Formula; Space group; System; experiment; Method; Remark; Result
Zr2WGe2 (zirconium tungsten germanide); P4/mbm, #127; (100) facet, thickness t = 13.6 Å; -; HSE06 hybrid DFT; doubtful: it includes the strain energy of another functional's geometry; surface formation energy 2.50 J m⁻²
CaLa2Cu4Si4 (calcium lanthanum copper silicide); Immm, #71; neutral Cu vacancy (V(Cu)) (4-fold site), cell size N_atoms = 33; -; HSE06 hybrid DFT; -; electronic DOS in a window of about ±0.4 eV centered on the Fermi energy 0.356 states/eV per atom
intermetallic MnCoPtGa; F-43m, #216; (110) facet, thickness t = 6.3 Å; -; HSEsol; doubtful: it includes the strain energy of another functional's geometry; surface formation energy 1.92 J m⁻²
K2YBiS4; P2/m; -; -; DD-r²SCANH; -; "theoretical width of the largest electronic gap close to EF 3.417 eV; theoretical gap between the highest occupied and lowest unoccupied levels 3.417 eV"
intermetallic TiCoPtAl; R3m, #160; Pd replacing Pt (Pd(Pt)), 1-in-8 replacement; -; r2SCAN meta-GGA; -; "net magnetic moment of the simulation cell (spin only) 0.000 Bohr magnetons; largest on-site spin moment 1.673 Bohr magnetons"
Pb3Sn3SeTe5; P2/m; (110) surface, 11.6 Å film; -; HSE06 hybrid DFT; -; ionization potential 4.56 eV
GeO4Ra2; I4/mmm, #139; (001) facet, thickness t = 6.7 Å; -; r2SCAN meta-GGA; -; ionization potential 2.81 eV
intermetallic Nb3Ir; Pm-3n, #223; Sb replacing Nb (Sb(Nb)), 1-in-24 replacement; -; r²SCAN+SOC; -; electronic DOS in a window of about ±0.4 eV centered on the Fermi energy 0.664 states/eV per atom
SrBi2O6 (strontium bismuth oxide); P-31m, #162; Nb replacing Bi (Nb(Bi)), 25% Nb-doped; -; r2SCAN meta-GGA; -; "optical absorption threshold at 10 per micron 2.753 eV; optical reflectance for 589 nm light 16.72 %; index of refraction n for 589 nm light 2.383; extinction coefficient at 589 nm 0.022; index of refraction n for 193 nm light 2.165; extinction coefficient at 193 nm 0.888"
intermetallic TiAl2; P63/mmc, #194; (10-10) facet, thickness t = 4.4 Å; -; r²SCAN+rVV10; -; surface formation energy 1.79 J m⁻²
V2Ru2Ga; Cmcm; (110) surface, 8.9 Å film; -; r2SCAN meta-GGA; -; "mean NN distance 2.441 Å; film thickness measured between the outermost atomic centers 8.294 Å; separation of the closest pair of atoms 2.265 Å"
Pb5SSe2Te2; C2/m, #12; -; -; revTPSS; doubtful: it includes the strain energy of another functional's geometry; ΔHf -0.49 eV per atom
AuAgF5; C2/c; Cd substituting for Ag, 1 in 4; -; rev-vdW-DF2; -; "theoretical width of the largest electronic gap close to EF 1.071 eV; theoretical gap between the highest occupied and lowest unoccupied levels 0.256 eV"
SnPtS3Se; Cm; -; -; SevenNet-0+D3(BJ) (machine-learned potential); -; incompressibility 34 GPa
Zr3Ti3V4Si6 (zirconium titanium vanadium silicide); Amm2, #38; -; -; DFT (PBEsol); -; electronic DOS in a window of about ±0.4 eV centered on the Fermi energy 0.675 states/eV per atom
intermetallic CoPtNi2Al2; P4mm, #99; -; -; PET-OMat-S (machine-learned potential); -; volume per atom 12.4 Å³ per atom
intermetallic Ni2Sn3; -; (0001)-oriented slab, ~12 Å thick, outermost Sn replaced by In; -; PBEsol+DMFT; -; "largest screened d-shell local moment in the paramagnetic phase 0.039 Bohr magnetons; instantaneous d-shell moment (maximum over sites) 0.954 Bohr magnetons; quasiparticle mass enhancement factor m*/mb 1.136"
MnAlSi (manganese aluminum silicide); Pnma, #62; neutral Si-on-Mn antisite defect (Si(Mn)), cell size N_atoms = 24; -; DFT (PBEsol); doubtful: the moment doesn't fit the electron count, so bands are partly filled on this k-mesh; "net magnetic moment of the simulation cell (spin only) 2.251 Bohr magnetons; largest on-site spin moment 0.695 Bohr magnetons"
GdTe2; P4/nmm; (100) surface, 8.8 Å film; -; DFT (PBEsol); -; "mean NN distance 3.054 Å; film thickness measured between the outermost atomic centers 6.936 Å; separation of the closest pair of atoms 3.012 Å"
6R-TaSe2; R3m; -; -; HISS; -; electronic DOS in a window of about ±0.4 eV centered on the Fermi energy 0.443 states/eV per atom
intermetallic Ru2NiCu; P4/mmm, #123; -; -; DFT (PBEsol); -; lowest optical phonon frequency at Γ (imaginary shown as negative) 120.8 cm-1
Pb6SSe2Te3; P3m1, #156; -; -; DFT-LDA; -; "theoretical width of the largest electronic gap close to EF 0.412 eV; theoretical gap between the highest occupied and lowest unoccupied levels 0.412 eV"
cadmium monoxide; P63/mmc, #194; (0001) facet, thickness t = 9.5 Å; bulk CdO (rock-salt, Fm-3m): band gap 0.8 eV (298 K, indirect); TASK; -; theoretical VBM–CBM gap 1.54 eV
Rb3Na2AuSb2 (rubidium sodium gold antimonide); R-3m, #166; -; -; r2SCAN meta-GGA; -; "length of lattice vector a 5.801 Å; c-axis length 28.32 Å; crystal density 4.484 g/cm3; mean NN distance 3.179 Å; separation of the closest pair of atoms 2.678 Å"
ScFeIrRh; F-43m; (110) surface, 6.5 Å film; -; BLYP; -; "electronic DOS in a window of about ±0.2 eV centered on the Fermi energy 0.865 states/eV per atom; spin polarization near the Fermi level -13.54 %; largest on-site spin moment 3.071 Bohr magnetons"
RbBeCl3; C2/m; F substituting for Cl (4-fold site), 1 in 18; -; HSE06 hybrid DFT; -; "length of lattice vector a 11.35 Å; b 8.855 Å; c-axis length 5.429 Å; average nearest-neighbor distance at the doped site 1.460 Å; change in average atomic volume -1.357 %"
intermetallic Y3CuZnAg; I4/mmm, #139; -; -; AM05; -; electronic DOS in a window of about ±0.4 eV centered on the Fermi energy 0.893 states/eV per atom
SrBi2HfO6 (strontium bismuth hafnium oxide); R3, #146; Pb replacing Bi (Pb(Bi)) (site 2 of 2), 1-in-6 replacement; -; MGGAC; -; "net magnetic moment of the simulation cell (spin only) 1.01 Bohr magnetons; largest on-site spin moment 0.175 Bohr magnetons"
Sr2Ir2Si (strontium iridium silicide); C2/c, #15; -; -; vdW-DF-cx; doubtful: it includes the strain energy of another functional's geometry; ΔHf -0.59 eV per atom
intermetallic BaMgAgGa; R3m, #160; neutral interstitial Xe (Xe(i)), cell size N_atoms = 32; -; HSE06 hybrid DFT; -; electronic DOS in a window of about ±0.4 eV centered on the Fermi energy 0.444 states/eV per atom
AsBi2La4N2; C2/m, #12; Sb replacing Bi (Sb(Bi)), 1-in-6 replacement; -; HSE06 hybrid DFT; -; electronic DOS in a window of about ±0.4 eV centered on the Fermi energy 0.260 states/eV per atom
Bi5S2SbTe7; Cm, #8; 2D sheet, thickness 1 layer; -; DFT-LDA; -; theoretical VBM–CBM gap 0.90 eV